## W₂Zr₂C₃ in R3m
r2SCAN results
DOS near E_F (about ±0.4 eV): 0.367 states/eV per atom